Computed values

Li2CdIn (No. 216) / r2SCAN / calculated density 5.28 g/cm^3 / formation energy with respect to competing phases -9 meV per atom / cohesive energy 2.00 eV/atom / electronic DOS g(EF) 0.25 per eV per atom
Ag2ZnSnTeSe3 (No. 8) / r²SCAN+rVV10 / calculated density 5.83 g/cm^3 / formation energy with respect to competing phases 62 meV per atom / cohesive energy 3.10 eV/atom / electronic DOS g(EF) 0.00 per eV per atom
Ca2Pt2Sn (C2/c) / r²SCAN+rVV10 / calculated density 8.78 g/cm^3 / formation energy with respect to competing phases -34 meV per atom / cohesive energy 5.03 eV/atom / electronic DOS g(EF) 0.50 per eV per atom
Ag2ZnSiTeS3 (No. 8) / r²SCAN+rVV10 / calculated density 4.95 g/cm^3 / formation energy with respect to competing phases 107 meV per atom / cohesive energy 3.52 eV/atom